Computed values

* Au2CuPbTe4 (I-42m): r2SCAN density of states within about 0.2 eV of the Fermi level 0.509 states/eV per atom, shear modulus (Hill average) 12.09 GPa, Young's modulus (Hill average) 33.65 GPa, elastic constant C11 61.63 GPa, elastic constant C12 45.75 GPa, elastic constant C13 47.93 GPa